DFT results

* yttrium on the hafnium site near the interface of a-HfO2 on a-SiO2, 0.1 Å into the amorphous HfO2 from interface 2, at a site bonded to 7 O: TASK (remark: one site in one model; shallow levels aren't counted) stable charge q between the valence and conduction band edges of a-HfO2 -1 e